HSE06 hybrid DFT run on InGaZnO₄ (No. 10), Al–vacancy defect pair (Al_Ga–V_Zn), Ga and Zn ordered in rows, charge -1, spin 1/2, about C1 symmetry, nucleus: In with 6 O at 2.10 to 2.26 Å, 4.64 Å from the atom with the most spin (remark: this charge is never the stable one; the isotropic part lacks core polarization) finished: smallest-magnitude principal value of the ¹¹⁵In hyperfine tensor = -15.1 MHz, indium-115 hyperfine tensor eigenvalue with the second-largest absolute value = -16.5 MHz, ¹¹⁵In HFC tensor principal value of greatest magnitude = -16.7 MHz
HSE06 hybrid DFT run on bixbyite In₂O₃, Mg–vacancy defect pair (Mg_In–V_In), charge -1, spin 1/2, on the In site with 6 O at a mean 2.18 Å and the In site with 6 O at a mean 2.19 Å, about C1 symmetry, nucleus: In with 6 O at 2.11 to 2.47 Å, 2.47 Å from the atom with the most spin (remark: the isotropic part lacks core polarization) finished: smallest-magnitude principal value of the ¹¹⁵In hyperfine tensor = -36.0 MHz, indium-115 hyperfine tensor eigenvalue with the second-largest absolute value = -36.8 MHz, ¹¹⁵In HFC tensor principal value of greatest magnitude = -37.7 MHz